{"compound": "Y2Ni2Te", "space_group": "P-6m2, hexagonal", "system": "under biaxial strain of +2% in the (0001) plane", "method": "PBEsol", "remark": "without LO-TO splitting", "top optical phonon [cm-1]": 229}
{"compound": "TiN (titanium nitride)", "space_group": "P-6m2, hexagonal", "system": "lattice fixed to that of MoN", "method": "PBEsol", "remark": "without LO-TO splitting", "top optical phonon [cm-1]": 456}